Simulation summary

At the r²SCAN level, Mg substituting for Mo at the tetragonal MoSi2(110)/Ti-terminated TiN(111) coincidence interface (one solute atom per 0.71 nm², matched at 4:9 surface cells, rotated by 0.1°, TiN strained by 0.9% and 0.6%) (remark: not checked against measurements; an idealized interface, with no sites tried inside the TiN; the conductor would break within itself first) shows a surface segregation energy of a substitutional solute from bulk MoSi2 onto the MoSi2 fracture surface (< 0 when bound) of -3.05 eV.